We ran SevenNet-l3i5 (machine-learned potential) on Ga2 Li1 Ru1 [Fm-3m, cubic] and found that its formation energy is -0.4 eV/atom.